First-principles data

Task: estimate the DFT-PBE result for rhombohedral antimony (+1% axial strain in the [11-20] direction).
Answer: energy relative to the unstrained cell 0.520 meV/atom and uniaxial stress, positive in tension 0.564 GPa

Q: What does DFT (LDA) give for Cd3TeS2 (Cmc21) (+2.4% uniaxial strain along [100])?
A: The energy relative to the unstrained cell is 2.274 meV/atom and the uniaxial stress, positive in tension is 1.122 GPa.

Q: What does optB88-vdW give for TiWAs2 (Imm2) (ε_biax = +1% in the (010) plane)?
A: The energy relative to the unstrained cell is 2.419 meV/atom and the mean in-plane stress, positive in tension is 2.295 GPa.

Task: estimate the PBE+D3(BJ) result for SrHgPBr (Pmm2) (-1% axial strain in the [010] direction).
Answer: energy relative to the unstrained cell 0.423 meV/atom and uniaxial stress, positive in tension -0.461 GPa

Q: What does DFT (LDA) give for PtNiGeSi (Pmn21) (+0.75% shear strain between [100] and [010]) (remark: doubtful: it includes the strain energy of another functional's geometry)?
A: The energy relative to the unstrained cell is 0.172 meV/atom.

Task: estimate the GFN1-xTB (tight binding) result for B4N3P (R-3m) (+3% [1-100]/[11-20] shear strain).
Answer: energy relative to the unstrained cell 4.988 meV/atom and shear stress 4.891 GPa

Q: What does PET-OMAD-S (machine-learned potential) give for Au3Ag3Sn2 (Pmm2) (+1.6% axial strain in the [010] direction)?
A: The energy relative to the unstrained cell is 0.909 meV/atom and the uniaxial stress, positive in tension is 0.920 GPa.

Q: What does DFT-r2SCAN give for CaCu2O4 (I41/a) (ε_biax = -3% in the (001) plane)?
A: The energy relative to the unstrained cell is 14.77 meV/atom and the mean in-plane stress, positive in tension is -7.126 GPa.

Q: What does LAK give for HgS (P63mc) (+2.25% shear strain between [11-20] and [1-100])?
A: The energy relative to the unstrained cell is 0.452 meV/atom and the shear stress is 0.289 GPa.

Q: What does PET-MAD-S 1.6 (machine-learned potential) give for InGaAl6N8 (Pm) (+2.4% axial strain in the [010] direction)?
A: The energy relative to the unstrained cell is 5.753 meV/atom and the uniaxial stress, positive in tension is 6.861 GPa.

Task: estimate the DFT-PBE result for rock-salt CsCl (Fm-3m) (+1% uniaxial strain along [111], other dimensions held).
Answer: energy relative to the unstrained cell 0.273 meV/atom and uniaxial stress, positive in tension 0.196 GPa

Q: What does MACE-MPA-0 (machine-learned potential) give for Ru2Pt (C2/m) (+4.5% [001]/[010] shear strain)?
A: The energy relative to the unstrained cell is 14.81 meV/atom and the shear stress is 7.276 GPa.